Simulation summary

Formula  Symmetry  Method  Density of states within about 0.2 eV of the Fermi level [states/eV per atom]
Al3 Cu1 Pt1 Ru1  Pmmm, No. 47  DFT (PBE)  0.361